{"formula": "(100)-oriented 180° domain boundary in polar orthorhombic HfO2, space group Pca2_1", "case": "with the tetragonal pattern kept and the polar layers shifted by half a cell, strained across the polar axis by 0% along a and +1.5% along b", "xc": "HSE06 on r2SCAN+rVV10 geometries", "remark": "not checked against measurements; no true barrier, as the top lies below an end in this method", "barrier for rigid one-step wall motion, O staying in its cation tetrahedron [mJ/m²]": -12.8}